Formula	Space group	Method	net magnetic moment μ [μ_B/atom]
Li$_{2}$RhOsO$_{6}$	R3	r2SCAN	0.1
Ba$_{12}$Rh$_{5}$Ag	C2/m	r2SCAN+rVV10	0.0
C$_{18}$H$_{34}$MnN$_{4}$O$_{14}$	P-1	r2SCAN+rVV10	0.1
AuRuF6	R-3	r2SCAN	0.4
BiMn$_{2}$O$_{2}$(AsO$_{4}$)	Pnma	r2SCAN+U	0.0
K$_{4}$BiNp$_{3}$O$_{12}$	C2/m	r2SCAN	0.0
RbPtWO$_{6}$	Imma	r2SCAN	0.1
Y$_{2}$Co$_{4}$Si$_{3}$P	P4mm	r2SCAN	0.1
LaRuAsF	P4/nmm	r2SCAN	0.1
Sr$_{2}$YNpO$_{6}$	P2$_{1}$/c	r2SCAN	0.0
CePuRh2P2	P-3m1	r2SCAN	0.0
Sc$_{7}$PS$_{5}$	Cmcm	r2SCAN	0.1
TiTaCrCo	F-43m	r2SCAN	0.0
Fe$_{2}$PtAl	P4/mmm	r2SCAN	1.4
RaYb$_{2}$F$_{8}$	C2/m	r2SCAN	0.2
MgVO$_{2}$	R-3m	r2SCAN+U	0.0
Cs$_{2}$NaGdF$_{6}$	Fm-3m	r2SCAN	0.7
Ca$_{2}$LaAg	P4mm	r2SCAN	0.2
LiAgUBr$_{6}$	Pnn2	r2SCAN+U	0.2
NiSnF6	R-3	r2SCAN+U	0.0
Na4Cr3USe8	R-3m	r2SCAN	0.8
antiperovskite manganese copper nitride	-	r2SCAN	2.1
CrRh$_{5}$Zn$_{2}$	I4/mmm	r2SCAN	0.2
Fr$_{2}$EuCl$_{4}$	I4/mmm	r2SCAN+rVV10	1.0